Calculated properties

* Sc6AuGa5 [Cmmm]: r²SCAN electron occupation of the 4p subshell per gallium atom 2.5, barycentre of the filled part of the Ga 4p band referenced to the Fermi energy -2.66 eV
* LaFe2Al9 [P6/mmm]: r²SCAN (remark: metallic, and in good metals electrons carry most of the heat) K/G 1.61, longitudinal wave velocity 6.56 km s⁻¹, shear wave velocity 3.82 km s⁻¹, mean sound speed 4.24 km s⁻¹, characteristic Debye temperature Θ 488 K, minimal lattice thermal conductivity (k_min) 1.2 W m-1 K-1
* Zn3P2S8 [P-4n2]: r²SCAN mean Bader basin volume V_Bader of Zn 13.2 Å³, mean Bader basin volume V_Bader of P 10.3 Å³, mean Bader basin volume V_Bader of S 27.3 Å³
* Pd3CrO6 [Cmmm]: r²SCAN magnetic moment 0.00 μB per atom
* Hf3Co6Si2 [Im-3m]: r²SCAN + spin-orbit coupling net spin magnetization 0.35 T
* LaPdBi2 [I4/mmm]: r²SCAN+rVV10 mean atoms-in-molecules (AIM) charge on La 1.50 e, mean atoms-in-molecules (AIM) charge on Pd -0.64 e, mean atoms-in-molecules (AIM) charge on Bi -0.43 e
* AuIn [Cmcm]: r²SCAN (remark: metallic, and in good metals electrons carry most of the heat) K/G 4.31, longitudinal wave velocity 2.98 km s⁻¹, shear wave velocity 1.25 km s⁻¹, mean sound speed 1.42 km s⁻¹, characteristic Debye temperature Θ 153 K, minimal lattice thermal conductivity (k_min) 0.40 W m-1 K-1
* PbTm2Se4 [Pnma]: r²SCAN+rVV10 V/N 26.5 Å³/atom
* La3Mg2Sb3O14 [R-3m]: r²SCAN shifted to the HSE06 gap direct-transition absorption onset at α = 1 × 10⁴ cm⁻¹ 4.88 eV, calculated absorption threshold measured from the band-gap energy 0.25 eV, direct-transition absorption onset at α = 10 × 10⁴ cm⁻¹ 5.64 eV, direct absorption coefficient at 589 nm 0.00 per μm, ideal solar conversion efficiency of a 0.5 micron thick PV cell without phonon-assisted absorption 0.0 %
* Sr2FeScAsO3 [P4/nmm]: r²SCAN rate of change of the band gap with pressure -17.5 meV/GPa, calculated ∂E_g/∂(ln V) 1.56 eV, calculated derivative of the smallest direct gap with respect to ln V 1.91 eV, fractional change in magnetic moment per fractional change in volume 0.52, bulk modulus B 88.7 GPa
* InCrCl6 [C2]: r²SCAN+U+rVV10 single-crystal elastic constant C11 55.5 GPa, single-crystal elastic constant C12 19.7 GPa, single-crystal elastic constant C13 5.8 GPa, single-crystal elastic constant C22 56.7 GPa, single-crystal elastic constant C23 5.2 GPa, single-crystal elastic constant C33 25.2 GPa
* Sr6Zn5Ga [Cmmm]: r²SCAN single-crystal elastic constant C44 23.7 GPa, single-crystal elastic constant C55 24.2 GPa, single-crystal elastic constant C66 14.9 GPa
* MnTi3Se6 [R-3]: HSE calculated band gap 0.56 eV
* Yb2Zn17 [R-3m]: r²SCAN Zn–Zn nearest-neighbor distance 2.52 Å, minimum Yb–Zn interatomic distance 3.07 Å
* MgAg7Ga2Sn2 [Cmmm]: r²SCAN imaginary dielectric function ε_2 (interband only) at 3 eV 7.8, imaginary dielectric function ε_2 (interband only) at 5 eV 3.7
* CdInAsS [R3m]: HSE calculated band gap 0.92 eV
* C12H8F6O3 [P-1]: r²SCAN+rVV10 shifted to the HSE06 gap refractive index at 589 nm for light polarized at 46° to a 1.48, n(589 nm) at 26° from c 1.75, refractive index at 589 nm for light polarized at 48° to a 1.88
* MnOF [C2/m]: r²SCAN+U single-crystal elastic constant C44 77.3 GPa, single-crystal elastic constant C55 35.0 GPa, single-crystal elastic constant C66 18.3 GPa, single-crystal elastic constant C15 8.3 GPa, single-crystal elastic constant C25 6.3 GPa, single-crystal elastic constant C35 -3.4 GPa
* Sr3Mg2Cu2Sb4 [P-3m1]: r²SCAN+rVV10 K/G 1.42, longitudinal wave velocity 4.33 km s⁻¹, shear wave velocity 2.61 km s⁻¹, mean sound speed 2.89 km s⁻¹, characteristic Debye temperature Θ 285 K, minimal lattice thermal conductivity (k_min) 0.58 W m-1 K-1
* LuNpO3 [Pnma]: r²SCAN+U calculated band gap 2.32 eV
* LaHfNi4Al2 [P-6m2]: r²SCAN real part of the dielectric constant at a wavelength of 633 nm 0.11, absorptive part ε_2 of the complex permittivity for 633 nm light 18
* Sr4PI5 [C2/m]: r²SCAN+rVV10 mean atoms-in-molecules (AIM) charge on Sr 1.50 e, mean atoms-in-molecules (AIM) charge on P -2.06 e, mean atoms-in-molecules (AIM) charge on I -0.78 e
* Ag2TeI4 [I4/m]: r²SCAN+rVV10 shifted to the HSE06 gap refractive index n (λ → ∞) 2.61, optical permittivity ε_opt 6.82, n(589 nm) 2.97, birefringence Δn at long wavelengths 0.633, 589 nm birefringence 0.960, direct-transition absorption onset at α = 1 × 10⁴ cm⁻¹ 2.59 eV
* SrMg3SiN4 [I41/a]: HSE calculated E_g^dir 4.11 eV, calculated band gap in the presence of spin-orbit coupling 3.76 eV [observed: band gap = 3.9 eV]